Calculated properties

formula; symmetry; system; functional; remark; workfunction [eV]
BaPtZn3; Cmc2_1, no. 36; (010) surface, thickness t = 12.0 Å; r2SCAN+SOC; -; 2.85
ScPt5Zn4; P4/mmm, no. 123; (101) surface, thickness t = 11.4 Å; r2SCAN+D3(BJ)+SOC; -; 4.52
NiAu5; C2/m, no. 12; (100) surface, thickness t = 4.4 Å; r2SCAN meta-GGA; doubtful: the cell's symmetry or starting geometry may have kept it from a lower structure; 5.13
CrMnSe4; -; sheet; GGA-PBEsol; -; 5.31
PtV2Te6; -; neutral vacant Te site (Va_Te) (next to 1 Pt and 2 V) in a sheet, calculated in a cell of 27 atoms; MS-B86bl; -; 4.69
TiCoGe; P6_3mc, no. 186; (10-10) surface, thickness t = 3.4 Å; DFT-LDA; -; 4.49
MoFe2Al; Fm-3m, no. 225; (110) surface, thickness t = 10.2 Å; MGGAC; "not the ground state; doubtful"; 4.65
FePt3Ni4; Immm, no. 71; (010) surface, thickness t = 3.7 Å; DFT-LDA; -; 5.24
Ta2W; P-3m1, no. 164; (10-10) surface, thickness t = 7.9 Å; GGA-PBEsol; -; 3.99
TaRu3; -; (0001) film, ~9 Å thick, outermost Ru replaced by Rh; BLYP; -; 3.94
TaRuCo2; I4/mmm; (100) surface, 7.4 Å film; r2SCAN meta-GGA; -; 4.47
La3GaSi; P2_1/m, no. 11; (010) surface, thickness t = 7.3 Å; GGA-PBEsol; -; 3.30